DFT results

With r2SCAN+rVV10, we obtain for a surface Al atom (bonded to 6 Ru and 2 Al, and to 2 F of the adsorbate; 0.2 Å above the adsorbate-free surface's top heavy atom) beside reacted SF6 (split into F3S (on Ru), 2 × F (on Al and Ru) and F (on Al)) on bare RuAl(110) (coverage 1.00 per nm²) (remark: other products may be lower) a smallest bond length d(Al–Ru) of 2.58 angstrom, a d_max(Al–Ru) of 2.76 angstrom, a minimum bond distance r_min(Al–Al) of 2.91 angstrom, a maximum Al–Al bond length of 3.01 angstrom, a shortest Al–F_ads bond distance of 1.78 angstrom and a d_max(Al–F_ads) of 1.96 angstrom. With r²SCAN, we obtain for a free-standing 0.61 nm thick (111) film of cubic CoSi2 (cobalt disilicide) (space group Fm-3m) (conduction along [1-21] at 300 K, slab of 6 atomic layers cleaved to leave Si 0.77 Å above the underlying Co plane on each face, ordered array of 8.2 O adatoms per nm² on the upper face) (remark: not checked against measurements) a Sharvin conductance per unit width with EF shifted by -0.2 eV of 5.14 G₀/nm, a Sharvin conductance per unit width with EF shifted by -0.1 eV of 6.94 G₀/nm, a Sharvin conductance per unit width with EF shifted by +0.1 eV of 6.41 G₀/nm and a Sharvin conductance per unit width with EF shifted by +0.2 eV of 5.87 G₀/nm. With HSE, we obtain for the (111) twin domain boundary in β-Ga2O3 (remark: not checked against measurements) a separation work of 2.05 J/m2. With GGA-PBEsol, we obtain for Re on Ru's site at the basal ⟨a⟩ edge dislocation in hexagonal Ru (elemental ruthenium) (space group P63/mmc) (b = 1/3⟨11-20⟩, ξ ∥ ⟨1-100⟩, gliding on (0001), periodic images of the defect 9.3 Å apart along the line) a nearest-neighbor distance of Re in the bulk of 2.63 angstrom and a q_Löwdin(Re), bulk of 0.22 e. Calculations on the point defect B_C in 4H-carborundum (space group P63mc) (4H, C(k) site, q = -1, defect concentration 1×10²⁰ cm⁻³, free-carrier scattering neglected) with r2SCAN + T-matrix and Boltzmann transport (remark: this method missed its lab check on dopants that give free carriers; the defect's scattering is probably a little low; the change in the bonds probably reaches beyond the atoms calculated) yield a lattice thermal conductivity perpendicular to the c axis at 300 K of 424 W m-1 K-1 and a phonon thermal conductivity parallel to the c-axis at T = 300 K of 345 W m-1 K-1. Calculations on one Ni atom on free-standing pristine monolayer 1T-HfS2 (where it lands) with r2SCAN+rVV10 (remark: this method missed its lab check) yield a distance from the sheet's mid-plane of 1.82 angstrom. With r2SCAN+rVV10, we obtain for N2 adsorbate on a clean NiAl(110) substrate (associative (non-dissociative) adsorption at 1.08 nm⁻²) a surface deformation energy of 0.28 eV, a distortion energy of the adsorbate, E_dist,ads of 0.02 eV, an interaction energy of the deformed adsorbate and surface of -0.51 eV, a non-local van der Waals contribution to the adsorption energy of -0.12 eV, a change in zero-point energy upon adsorption of 0.06 eV and a highest adsorbate harmonic frequency of 2242 1/cm. With rev-vdW-DF2, we obtain for a layer of F adatoms on Si-terminated IrSi (011) (axes b < a < c) (supercell area of 1.57 nm²) a φ (coverage 0.6 nm⁻²) of 5.18 eV, an average Bader charge per adsorbate at a coverage of 0.6 nm⁻² of -0.86 e, a φ (coverage 2.5 nm⁻²) of 5.88 eV, an average Bader charge per adsorbate at a coverage of 2.5 nm⁻² of -0.85 e, a φ (coverage 5.1 nm⁻²) of 6.68 eV and an average Bader charge per adsorbate at a coverage of 5.1 nm⁻² of -0.84 e. With r2SCAN+rVV10, we obtain for the etch step CF3I(g) → CF3 (on 1 O and 1 Ti) + I (on 1 Ti) (CF3I breaking its C-I bond) on bare TiO2-terminated tetragonal SrTiO3(001) (1.21 nm² supercell) (remark: not checked against measurements) an energy of adsorption before the reaction step (negative if bound) of -0.59 eV and a ΔE_rxn (separated reactants → product) of -2.63 eV. With HSE, we obtain for the point defect V_Si in tetragonal HfSiO4 (hafnium(IV) silicate) (space group I41/amd) (charge 0, spin 1, about C1 symmetry, nucleus: O with 2 Hf at 1.97 Å, 2.38 Å from the atom with the most spin) (remark: a lower, rearranged state exists; the state is in doubt) a PAW-sphere p spin population of the atom of 0.052 electrons. Calculations on gaseous AlCl2(OPh) (name: dichloro(phenoxo)aluminium) with ωB97X-D3(BJ) yield an Al Hirshfeld charge of 0.62 e, a Hirshfeld charge per Cl atom of -0.18 e and a Hirshfeld charge on the phenoxo ligand of -0.25 e. With ωB97M-V//ωB97X-D3(BJ), we obtain for gaseous InF3(CO) (name: carbonyltrifluoroindium) a ΔE for cation relaxation from the neutral equilibrium structure to a rearranged structure of -1.80 eV.